{"compound": "orthorhombic ordered TiTa0.5Nb0.5O4", "space_group": "Pnc2, No. 30", "method": "MACE-MPA-0 (machine-learned potential)", "bulk modulus B [GPa]": 207}